Simulation summary

Compound & Space group & Functional & Remark & Average distance from Cr to its 6 nearest neighbors [Å] \\
\hline
monoclinic VCr$_7$C$_4$O$_4$ & Cm, monoclinic & DFT-PBEsol & doubtful: the cells may be in different spin or electronic states, so their differences needn't come from the stated change & 2.075 \\